DFT results

| Compound | System | Functional | Remark | Result |
|---|---|---|---|---|
| bare cubic TaN(100), distorted | C atom (bonded to 3 H and N; one of 6 alike) of intact adsorbed SiH(NMe2)3, coverage 0.65 per nm² | RPBE ΔSCF on r²SCAN+rVV10 geometries | not checked against measurements; the thin slab distorts; the surface is metastable, as it has a lower form; the slab is probably too thin, so it may be 0.4 eV off; the hole is probably overscreened in this small cell; a charge-transfer final state, so the main line may lie higher | ΔBE(C 1s) vs. C bonded to 3 H and N in SiH(NMe2)3(g) (adsorbate-free surface work function added) -0.88 eV |
| Si-C bond breaking by HF in the water-solvated Si(CH3)(OH)2-CH3 cluster model of a low-permittivity organosilicate | reactants plus 3 explicit H2O, etchant conc. 1 M, dissociative mechanism | ωB97M-V/SMD//B3LYP-D4 | this method missed its lab check | Gibbs free energy barrier at 25 °C (largest rise from the reactants or any preceding minimum) 166.2 kJ/mol; per-bond log10 TST rate (rate in s⁻¹) for 1 M etchant at T = 25 °C -16.3; log k2 (Eyring, per bond, k2 in M⁻¹ s⁻¹, 25 °C, infinite dilution) -16.3 |
| Si(100)-(2×1), with one H on each dimer atom | reaction Si-H* + Ti(NMe2)4 → Si-NMe2* + TiH(NMe2)3 (ligand's swap with surface hydrogen), 1.18 nm² cell | r²SCAN+rVV10 | - | ZPVE correction to ΔE‡ referenced to the adsorbed reactants 0.00 eV; zero-point vibrational energy (ZPVE) correction to the transition state energy with respect to the isolated reactants 0.01 eV; ΔZPE of adsorption prior to reaction 0.01 eV; ΔZPVE from isolated reactants to isolated products -0.01 eV |
| gas-phase formation of PtH(CH2CHCH2) and BH2CH2CHCH2 from Pt(CH2CHCH2)2 and BH3 via ligand exchange | - | r²SCAN-D4//ωB97X-D3(BJ) | not checked against measurements | enthalpy change of the reaction at 298 K 83.3 kJ/mol |
| bare Co(0001) | reaction SiCl4 → SiCl3* + Cl* (dissociative adsorption), 0.84 nm² cell | r²SCAN+rVV10 | this method missed its lab check on barriers | transition-state energy relative to the adsorbed state 0.44 eV; energy of the transition state above the separated reactants -0.10 eV; maximum uphill energy along the reaction pathway, from any state to any later one 0.44 eV |
| (0001) surface of β-Si3N4 bearing 6.0 NH2 and 6.0 NH per square nanometer | band of the symmetric C-H stretch of CH3 bonded to C (one mode per cell) at the reacting site after the step N-Hf(NH2)(NEtMe)2* + NH3 → N-Hf(NH2)2(NEtMe)* + HNEtMe (earlier: Hf(NEtMe)4 binds at N-H and loses NEtMe as HNEtMe, then NH3 replaces the grafted group's NEtMe with NH2, releasing HNEtMe), supercell cross-section 1.5 nm² | rev-vdW-DF2 | such values missed their lab check in r2SCAN+rVV10; the product may have lower forms | harmonic frequency 2933 cm-1 |
| a-Al2O3 (7.2 OH/nm²) | surface O atom (bonded to 3 Al; accepting an H bond from N; 2.5 Å below the adsorbate-free surface's top heavy atom) beside reacted ZrCp(NMe2)3 (turned into C11H24N3Zr (with H from the slab, on O)), surface concentration Γ = 0.45 nm⁻² | HSE06 ΔSCF on r²SCAN+rVV10 geometries | its lab check passed, but had no case like this; one small patch, and a learned potential made the glass; the surface is metastable, as it has a lower form; other products may be lower | O 1s BE (vs. E_vac of the adsorbate-free surface, one-point calibration to experiment) 535.38 eV; O 1s binding energy shift relative to the substrate peak -0.61 eV |
| ferroelectric orthorhombic hafnium dioxide | point defect Sr_Hf, charge -1, spin 1/2, about C1 symmetry, nucleus: Hf with 7 O at 2.02 to 2.24 Å, 2.08 Å from the atom with the most spin | hybrid DFT (HSE06) | this charge is never the stable one; the electron may be partly the host's own; the isotropic part lacks core polarization | isotropic component of the ¹⁷⁷Hf hyperfine tensor -25.7 MHz; ¹⁷⁷Hf anisotropic hyperfine parameter b (A∥ = a + 2b) -0.82 MHz |